Simulation summary

Compound  Method  Work of interfacial separation [J m-2]  Shortest nearest-neighbour distance across the interface [Å]  Interface dipole Δ [eV]
2H-AgAlO2(10-10) on top of tetragonal CdZnTe2(112) [zincblende (110)]  r2SCAN+rVV10  0.63  1.91  -0.52
trigonal Cs2PtC2(10-10) on top of hexagonal Al5C3N(0001)  r2SCAN+rVV10  0.22  3.62  -0.79